amorphous InGaZnO4, O atom (bonded to 2 In, 1 Ga and 1 Zn; 3.42 Å from the defect) at an O vacancy (charge 0; the missing O was bonded to 2 Ga and 1 Zn; nearest metals Ga at 2.3 Å, Zn at 2.7 Å, Ga at 3.1 Å, Ga at 3.2 Å and Zn at 3.5 Å) by LAK on r²SCAN geometries (remark: such values missed their lab check; a learned potential made the glass; includes a lasting rearrangement of the glass) → C_Q(¹⁷O) -3.10 MHz